Q: What does the study of doping limits (r2SCAN+rVV10, against HSE06's band edges) give for Cu3In2Ga3P2S6 [I-43m]?
A: The p-type doping limit above the VBM is 0.28 eV and the n-type doping limit below the conduction band minimum is 0.38 eV.